DFT results

orthorhombic Sc16Mo7PoO48 (Fmmm, #69) by r²SCANh => formation energy from the elements -2.98 eV/atom